First-principles data

Task: estimate the DFT (r2SCAN) result for V8Au (space group #139).
Answer: calculated band gap 0.0 eV

Q: What does hybrid DFT (HSE06) give for K substituting for Hf (13-fold site) in Hf3Te2 (space group I4/mmm) (1 in 15)?
A: The density of states within about 0.4 eV of the Fermi level is 0.351 states/eV per atom.